Crystal & Space group & Case & Functional & Remark & Result \\
\hline
barium indium phosphide Ba$_{3}$In$_{2}$P$_{4}$ & #15 & - & MACE-MPA-0+D3(BJ) (machine-learned potential) & - & energy of formation -0.8 eV per atom \\
Al$_{2}$B$_{3}$N$_{5}$ & #160 & -1.5% biaxial strain in the (0001) plane & DFT (r2SCAN) & - & lowest optical phonon at the zone centre (negative if imaginary) 145.1 cm⁻¹; mean lattice thermal conductivity at 300 K 107.7 W/(m K); lattice thermal conductivity across the c axis at 300 K 135.3 W/(m K); mean lattice thermal conductivity at 300 K with a single isotope of each element 113.5 W/(m K) \\
AgPS & Pnma & - & DFT (r2SCAN) & without LO-TO splitting & top optical phonon 521 cm⁻¹ \\
Y$_{2}$Fe$_{4}$Si$_{3}$Ge & #38 & +2.4% biaxial strain in the (001) plane & DFT (r2SCAN) & - & volume 15 Å³ per atom \\
IrPdCuGa & F-43m & +2% biaxial strain in the (001) plane, other dimensions held & HSEsol+SOC & - & theoretical band gap 0.0 eV \\
indium manganese gallium fluoride InMnGaF$_{6}$ & #149 & - & PBEsol+U & - & mean electron mass 0.51 electron masses \\
In$_{4}$GaSb$_{3}$Te$_{3}$ & #25 & - & DFT (r2SCAN) & doubtful: the gap is so narrow that the bands may be inverted & mean electron mass 0.06 electron masses \\
yttrium palladium zinc oxide Y$_{2}$PdZnO$_{6}$ & #148 & - & MACE-MPA-0+D3(BJ) (machine-learned potential) & without LO-TO splitting & top optical phonon 601 cm⁻¹ \\
yttrium(III) oxide (Y$_{2}$O$_{3}$) & #12 & - & DFT (r2SCAN) & - & highest zone-centre vibration of the computed cell 603.0 cm⁻¹ \\
intermetallic Mg$_{6}$Hf$_{2}$ZrIn$_{3}$ & #12 & at 4 GPa & DFT-PBEsol & - & theoretical band gap 0.0 eV \\
CuSiPS & #160 & on the lattice of CuSiAsS & hybrid DFT (HSE06) & - & theoretical smallest direct gap 1.347 eV \\
SiGe$_{7}$ & #115 & - & DFT-PBEsol & without LO-TO splitting & top optical phonon 387 cm⁻¹ \\
Ge$_{2}$BiInSe$_{5}$ & #8 & - & TASK & - & mean electron mass 0.62 electron masses \\
Zr$_{4}$GeSi & #97 & - & DFT (LDA) & - & energy of formation -0.8 eV per atom \\
Ti3AuN & P63/mmc & - & PET-OMat-S (machine-learned potential) & - & lowest optical phonon at the zone centre (negative if imaginary) 29.82 cm⁻¹ \\
YCo$_{2}$SiAs & #107 & - & hybrid DFT (HSE06) & - & theoretical band gap 0.0 eV \\
hafnium titanium carbide Hf$_{3}$TiC$_{4}$ & #47 & - & DFT-PBEsol & without LO-TO splitting & top optical phonon 705 cm⁻¹ \\
Cs4AuCuAs2 & C2/m & +1.5% uniaxial strain along [100] & DFT-PBEsol & doubtful & mean electronic relative permittivity 7.571; long-wavelength refractive index (mean over directions) 2.752 \\
magnesium zinc fluoride MgZn$_{2}$F$_{6}$ & #162 & - & DFT (r2SCAN) & - & mean electron mass 0.50 electron masses \\
intermetallic ZrNiZnAl & #164 & - & PET-OMat-S (machine-learned potential) & - & volume 16 Å³ per atom \\
cobalt aluminum silicide Co$_{2}$AlSi$_{2}$ & #164 & +2% biaxial strain in the (0001) plane & PET-OMat-S (machine-learned potential) & - & lowest optical phonon at the zone centre (negative if imaginary) 185.2 cm⁻¹ \\
intermetallic TiMoPtNi & #47 & - & DFT (LDA) & - & energy of formation -0.5 eV per atom \\
magnesium mercury beryllium sulfide MgHg$_{2}$Be$_{3}$S$_{6}$ & #8 & - & DFT (r2SCAN) & - & volume 19 Å³ per atom \\
CsSnO$_{6}$I & #149 & - & SevenNet-0 (machine-learned potential) & without LO-TO splitting & top optical phonon 601 cm⁻¹ \\